Calculated properties

- Bi2NiOsO8 (P-1, no. 2), osmium-189 Mössbauer spectra: r²SCAN isomer shift against a source of ¹⁸⁹Ir (Os) -2.07 mm/s
- MoIr5 (Cmmm, no. 65): r²SCAN resistivity times mean free path along worst axis 11.8 ×10⁻¹⁶ Ω m²
- Na2SrIrO4 (I-4m2, no. 119): r²SCAN mean electron mass 23.00 electron masses
- lead cobalt tungstate (C2/m, no. 12): HSE06 calculated band gap 2.94 eV